HSE06 predicts that a vacant Ga site holding 3 added H near the interface between amorphous HfO2 and the amorphous InGa3Zn2O8 beneath it (3.0 Å into the amorphous InGa3Zn2O8 from interface 1) (remark: one site in one model; a metastable level; includes a wider rearrangement of the stack; an unsure charge correction; this method missed its lab check) has a transition level above valence band of amorphous InGa3Zn2O8 (+3/+2) of 1.87 eV and a transition level above valence band of amorphous InGa3Zn2O8 (+2/0) of 1.44 eV.